Computed values

We ran one-shot HSE06 on r2SCAN+rVV10 orbitals and geometries on a free-standing (101) film of 6 cation layers cut from tetragonal (P42/nmc) HfO2 (indexed on a 3.6 × 3.6 × 5.2 Å cell, bare, doped with 1 Be for Hf and 1 O vacancy per 45 Å² cell, dopants in the second cation layer) (remark: not checked against measurements; the doped film is only metastable) and found that its solution energy (taking up wurtzite BeO and giving off monoclinic HfO2) is 1.201 eV per Be.